Calculated properties

- GaPS3Se [P1]: r²SCAN ω_max(Γ) of the simulation cell 561.0 cm-1
- KTlS [P21/m]: PET-OMat-S+D3(BJ) (machine-learned potential) min. optical phonon freq. at Γ (imag. as negative) 45.90 cm-1
- tetragonal Ga2AlPAs2 [No. 119]: r²SCAN+D3(BJ) mh* (harmonic average over directions) 0.208 m_0
- monoclinic Ta2MoCB2 [No. 6]: PBEsol+DMFT theoretical VBM–CBM gap 0.00 eV
- Al4PAsSb2 [R3m], +3.6% shear strain between [1-100] and [11-20]: r²SCAN (remark: without LO-TO splitting) maximum zone-center phonon frequency (no LO-TO splitting) 424 cm-1
- monoclinic HgGa2S2Se2 [No. 5], 3 GPa: r²SCAN (remark: without LO-TO splitting) maximum zone-center phonon frequency (no LO-TO splitting) 365 cm-1
- β-molybdenum digermanide [No. 139]: r²SCAN min. optical phonon freq. at Γ (imag. as negative) 188.2 cm-1
- monoclinic LaLuTa2O8 [No. 5]: HSEsol theoretical minimum direct energy gap 5.732 eV
- monoclinic AuPS2 [No. 8], uniaxially strained by +1.6% along [001]: HSE06+D3 lattice constant a 11.59 Å, unit-cell edge length b 3.568 Å, c-axis length 4.381 Å, theoretical density 5.465 g/cm³, average nearest-neighbor distance 2.081 Å, shortest center-to-vertex distance in the S coordination polyhedron 1.924 Å
- tetragonal B3N2P [No. 119], 3 GPa: vdW-DF3-opt1 mean atomic volume 7.6 Å3/atom
- tetragonal AgCuAl2Te4 [No. 82], (100)-plane biaxial strain: +1%: GW (G0W0@HSE06) theoretical minimum direct energy gap 2.256 eV
- CaLaCu2As2 [P-3m1]: r²SCAN+rVV10 formation energy -1.01 eV atom⁻¹